1. orthorhombic intermetallic Ta3Pt4Cu in Pmmm: PET-MAD-S 1.6 (machine-learned potential) atomic volume 15.6 A^3/atom